First-principles data

YZrBi [P4/nmm, no. 129]; OFR2; DOS within ~0.2 eV of E_F: 0.844 states/eV per atom